| formula | system | method | remark | result |
|---|---|---|---|---|
| clean ruthenium (10-10) surface | reaction Hf(NMe2)4 → Hf(NMe2)3* + NMe2* (Hf(NMe2)4 = tetrakis(dimethylamido)hafnium) at a full inhibitor layer of aniline (bound by aniline → C6H6N* + ½ H2; 3.3 per nm²), in-plane cell area 0.92 nm² | optB88-vdW//r²SCAN+rVV10 | not checked against measurements; its electronic state is in doubt; r2SCAN+rVV10's magnetism here may be an artefact; the inhibitors move aside, over an unknown barrier | transition-state energy (relative to the separated reactants) 1.72 eV; shift of the transition-state energy by the inhibitor (inhibited less uninhibited surface, each at its best site) 5.22 eV; reaction energy (from the separated reactants to the adsorbed products) 0.98 eV |
| amorphous SiO2 with 4.1 OH per nm² | reaction O-H* + NiCp2 → O-Ni(C5H5)* + CpH (NiCp2 = bis(cyclopentadienyl)nickel) at a full inhibitor layer of (dimethylamino)trimethylsilane (bound by SiMe3(NMe2) + H* → SiC3H9* + C2H7N; 2.8 per nm²), less one molecule per cell,, 1.45 nm² cell | rev-vdW-DF2//r²SCAN+rVV10 | not checked against measurements; one patch of a glass that a learned potential made; the slab has a lower form | transition-state energy (relative to the separated reactants) 0.77 eV; activation barrier (from the adsorbed state) 1.40 eV; shift of the transition-state energy by the inhibitor (inhibited less uninhibited surface, each at its best site) 0.49 eV; reaction energy (from the separated reactants to the adsorbed products) -0.31 eV; reaction energy (from the separated reactants to the separated products) 0.74 eV |
| HfO2 (amorphous, 6.7 surface F per nm²) | reaction HfCl4 → HfCl3* + Cl*, in-plane cell area 1.19 nm² | optB88-vdW//r²SCAN+rVV10 | r2SCAN+rVV10 missed its lab check on barriers; a lower path may exist; an unconfirmed saddle; one patch of a glass that a learned potential made; the saddle may be that of another motion; the slab has a lower form | transition-state energy (relative to the separated reactants) -1.16 eV |
| bare Cu(111) | reaction Ru(dmpd)2 → C14H21Ru* + H* (by C-H scission; Ru(dmpd)2 = bis(2,4-dimethylpentadienyl)ruthenium) at a full inhibitor layer of aniline (bound by aniline → C6H6N* + ½ H2; 5.4 per nm²), 1.48 nm² cell | optB88-vdW//r²SCAN+rVV10 | not checked against measurements; a surface atom is drawn up, over an unknown barrier; from a constrained structure, not a true saddle | transition-state energy (relative to the separated reactants) 2.78 eV; activation barrier (from the adsorbed state) 3.45 eV; shift of the transition-state energy by the inhibitor (inhibited less uninhibited surface, each at its best site) 2.41 eV |
| bare W(110) | reaction [C4H9S]* + MoOF4 → F* + [C4H9S]MoOF3* at a full inhibitor layer of butanethiol (bound by BuSH → C4H9S* + ½ H2; 6.1 per nm²), 1.48 nm² cell | optB88-vdW//r²SCAN+rVV10 | not checked against measurements; from a constrained structure, not a true saddle; the top may be a constrained point on the way into the layer | transition-state energy (relative to the separated reactants) 0.97 eV |
| bare TiN(100) | reaction Mo(CO)6 → Mo(CO)5* + CO* at a full inhibitor layer of acetic acid (bound by AcOH → C2H3O2* + ½ H2; 5.6 per nm²), 1.78 nm² cell | r²SCAN+rVV10 | not checked against measurements | transition-state energy (relative to the separated reactants) 1.15 eV; activation barrier (from the adsorbed state) 1.65 eV; shift of the transition-state energy by the inhibitor (inhibited less uninhibited surface, each at its best site) 2.23 eV; reaction energy (from the separated reactants to the adsorbed products) 0.93 eV |